With DFT (r2SCAN), we obtain for MnLaGe₂ [P2₁/m] an energy of formation of -0.6 eV per atom.
Calculations on Rh₅FeSc₄ [P4/mmm] with DFT (r2SCAN) (remark: metallic, and in good metals electrons carry most of the heat) yield a bulk over shear modulus of 2.32, a longitudinal sound speed of 5.63 km/s, a transverse sound speed of 2.94 km/s, a mean sound speed of 3.29 km/s, a Debye temperature of 390 K and a minimum lattice thermal conductivity of 1.0 W/(m K).
With r2SCAN+U, we obtain for Li3V(PO4)2 [P-1] a mean electron mass of 40.00 electron masses.
With DFT (r2SCAN), we obtain for Ba4PdAu2 [C2/m] a volume of 41 Å³ per atom.
Calculations on MoLu₂O₆ [I4₁/acd] with DFT (r2SCAN) yield an electron mass (in the ab plane) of 4.8 m_e and an electron mass (along c) of 7.8 m_e.
With DFT (r2SCAN), we obtain for SnSc₆Ge₂S₃ [C2/m] a mean Bader basin volume (Sc) of 11.4 Å³, a mean Bader basin volume (Sn) of 33.6 Å³, a mean Bader basin volume (Ge) of 30.1 Å³ and a mean Bader basin volume (S) of 26.6 Å³.
With hybrid DFT (HSE06), we obtain for Bi₄In₂CaBa₂ [C2/m] a calculated band gap with spin-orbit coupling of 0.00 eV.
With DFT (r2SCAN), we obtain for Ga₃Ir₂Ca₂ [C2/m] an interband ε2 (3 eV) of 9.7 and an interband ε2 (5 eV) of 6.3.